amorphous Ta2O5 with 4.7 OH per nm², tricarbonyl(trimethylenemethane)ruthenium adsorbed on a full inhibitor layer of acetic acid (bound by AcOH + OH* → C2H3O2* + H2O; 3.9 per nm²), 1.27 nm² cell by transition-state theory on ωB97M-V//r2SCAN+rVV10 (remark: not checked against measurements; one patch of a glass that a learned potential made; the slab has a lower form; with estimated vibrations) -> Arrhenius activation energy of molecular desorption (250 °C) 0.83 eV, log10 of the rate constant of molecular desorption in s⁻¹ (150 °C) 7.7, log10 of the rate constant of molecular desorption in s⁻¹ (250 °C) 9.6, log10 of the rate constant of molecular desorption in s⁻¹ (350 °C) 10.9
amorphous SiO2 with 4.1 OH per 100 Å² of surface, bis(cyclopentadienyl)ruthenium adsorbed, 1.45 nm² cell by transition-state theory on r2SCAN+rVV10 (remark: not checked against measurements; one patch of a glass that a learned potential made; the slab has a lower form) -> Arrhenius activation energy of molecular desorption (250 °C) 0.91 eV, log10 of the prefactor of molecular desorption in s⁻¹ (250 °C) 16.6, log10 of the rate constant of molecular desorption in s⁻¹ (150 °C) 5.7, log10 of the rate constant of molecular desorption in s⁻¹ (250 °C) 7.8, log10 of the rate constant of molecular desorption in s⁻¹ (350 °C) 9.2, log10 of the rate constant of molecular desorption in s⁻¹ (450 °C) 10.2
bare Ru(0001), bis(2,4-dimethylpentadienyl)ruthenium adsorbed, 1.01 nm² cell by transition-state theory on r2SCAN+rVV10 (remark: crowded by its periodic images; the adsorbed molecule has a nearly broken bond) -> Arrhenius activation energy of molecular desorption (250 °C) 3.93 eV, log10 of the prefactor of molecular desorption in s⁻¹ (250 °C) 19.7, log10 of the rate constant of molecular desorption in s⁻¹ (150 °C) -27.1, log10 of the rate constant of molecular desorption in s⁻¹ (250 °C) -18.2, log10 of the rate constant of molecular desorption in s⁻¹ (350 °C) -12.1, log10 of the rate constant of molecular desorption in s⁻¹ (450 °C) -7.8
bare Co(0001) slab, bis(cyclopentadienyl)cobalt adsorbed on a full inhibitor layer of (dimethylamino)trimethylsilane (bound by SiMe3(NMe2) → SiC5H14N* + ½ H2; 2.0 per nm²), 1.47 nm² cell by transition-state theory on optB88-vdW//r2SCAN+rVV10 (remark: not checked against measurements; its electronic state is in doubt; with estimated vibrations) -> Arrhenius activation energy of molecular desorption (250 °C) 0.77 eV, log10 of the rate constant of molecular desorption in s⁻¹ (150 °C) 7.3, log10 of the rate constant of molecular desorption in s⁻¹ (250 °C) 9.0, log10 of the rate constant of molecular desorption in s⁻¹ (350 °C) 10.2
AlN(0001) with 0.75 ML NH2 + 0.25 ML NH3 on the surface Al atoms, bis(2,4-dimethylpentadienyl)ruthenium adsorbed, 1.00 nm² cell by transition-state theory on r2SCAN+rVV10 (remark: not checked against measurements; the polar slab has an unscreened field) -> Arrhenius activation energy of molecular desorption (250 °C) 0.63 eV, log10 of the prefactor of molecular desorption in s⁻¹ (250 °C) 17.4, log10 of the rate constant of molecular desorption in s⁻¹ (150 °C) 9.9, log10 of the rate constant of molecular desorption in s⁻¹ (250 °C) 11.3, log10 of the rate constant of molecular desorption in s⁻¹ (350 °C) 12.3, log10 of the rate constant of molecular desorption in s⁻¹ (450 °C) 13.0
amorphous MoO3 with 4.1 OH per nm² (a model of molybdenum's native oxide), HfCl4 adsorbed on a full inhibitor layer of acetic acid (bound by AcOH + OH* → C2H3O2* + H2O; 4.1 per nm²), 1.46 nm² cell by transition-state theory on HSE06-D3(BJ)//r2SCAN+rVV10 (remark: not checked against measurements; a structure isn't fully relaxed; one patch of a glass that a learned potential made; the reference layer relaxed to a lower form; with estimated vibrations) -> Arrhenius activation energy of molecular desorption (250 °C) 1.04 eV, log10 of the rate constant of molecular desorption in s⁻¹ (150 °C) 5.4, log10 of the rate constant of molecular desorption in s⁻¹ (250 °C) 7.8, log10 of the rate constant of molecular desorption in s⁻¹ (350 °C) 9.4
bare Mo(110) slab, MoO2Cl2 adsorbed on a full inhibitor layer of HCOOH (bound by HCOOH → CHO2* + ½ H2; 7.2 per nm²), 1.54 nm² cell by transition-state theory on optB88-vdW//r2SCAN+rVV10 (remark: not checked against measurements; the adsorbed precursor is ionized, so this holds only at about one per cell; with estimated vibrations) -> Arrhenius activation energy of molecular desorption (400 °C) 0.65 eV, log10 of the rate constant of molecular desorption in s⁻¹ (250 °C) 10.1, log10 of the rate constant of molecular desorption in s⁻¹ (400 °C) 11.6, log10 of the rate constant of molecular desorption in s⁻¹ (550 °C) 12.4
amorphous HfO2 with 6.7 OH per 100 Å² of surface, tetrakis(dimethylamido)hafnium adsorbed on a full inhibitor layer of butylphosphonic acid (bound by BuPO3H2 + OH* → PC4H10O3* + H2O; 3.3 per nm²), less one molecule per cell,, 1.19 nm² cell by transition-state theory on HSE06-D3(BJ)//r2SCAN+rVV10 (remark: not checked against measurements; one patch of a glass that a learned potential made; with estimated vibrations) -> Arrhenius activation energy of molecular desorption (250 °C) 1.09 eV, log10 of the rate constant of molecular desorption in s⁻¹ (150 °C) 6.1, log10 of the rate constant of molecular desorption in s⁻¹ (250 °C) 8.6, log10 of the rate constant of molecular desorption in s⁻¹ (350 °C) 10.3
model native oxide of W: a-WO3, 4.1 OH nm⁻², MoCl5 adsorbed on a full inhibitor layer of butanethiol (bound by BuSH + OH* → C4H9S* + H2O; 4.1 per nm²), 1.46 nm² cell by transition-state theory on optB88-vdW//r2SCAN+rVV10 (remark: not checked against measurements; one patch of a glass that a learned potential made; with estimated vibrations) -> Arrhenius activation energy of molecular desorption (400 °C) 0.71 eV, log10 of the rate constant of molecular desorption in s⁻¹ (250 °C) 9.7, log10 of the rate constant of molecular desorption in s⁻¹ (400 °C) 11.2, log10 of the rate constant of molecular desorption in s⁻¹ (550 °C) 12.2
amorphous Al2O3 with 7.2 OH per nm², MoO2Cl2 adsorbed on a full inhibitor layer of tris(dimethylamino)(methyl)silane (bound by SiMe(NMe2)3 + H* → SiC5H15N2* + C2H7N; 1.8 per nm²), 1.11 nm² cell by transition-state theory on rev-vdW-DF2//r2SCAN+rVV10 (remark: not checked against measurements; one patch of a glass that a learned potential made; the slab has a lower form; with estimated vibrations) -> Arrhenius activation energy of molecular desorption (400 °C) 0.99 eV, log10 of the rate constant of molecular desorption in s⁻¹ (250 °C) 8.5, log10 of the rate constant of molecular desorption in s⁻¹ (400 °C) 10.6, log10 of the rate constant of molecular desorption in s⁻¹ (550 °C) 11.9
bare W(110) slab, bis(tert-butylimido)bis(dimethylamido)molybdenum adsorbed on a full inhibitor layer of 3-hexyne (bound by hexyne → C6H9* + ½ H2; 3.4 per nm²), 1.48 nm² cell by transition-state theory on optB88-vdW//r2SCAN+rVV10 (remark: not checked against measurements; its electronic state is in doubt; with estimated vibrations) -> Arrhenius activation energy of molecular desorption (250 °C) 0.97 eV, log10 of the rate constant of molecular desorption in s⁻¹ (150 °C) 8.2, log10 of the rate constant of molecular desorption in s⁻¹ (250 °C) 10.4, log10 of the rate constant of molecular desorption in s⁻¹ (350 °C) 11.9
clean p(2×2)-reconstructed Si(100) surface with asymmetric dimers, PCl3 adsorbed, 1.18 nm² cell by transition-state theory on r2SCAN+rVV10 -> Arrhenius activation energy of molecular desorption (250 °C) 0.98 eV, log10 of the prefactor of molecular desorption in s⁻¹ (250 °C) 16.8, log10 of the rate constant of molecular desorption in s⁻¹ (150 °C) 5.2, log10 of the rate constant of molecular desorption in s⁻¹ (250 °C) 7.4, log10 of the rate constant of molecular desorption in s⁻¹ (350 °C) 8.9, log10 of the rate constant of molecular desorption in s⁻¹ (450 °C) 10.0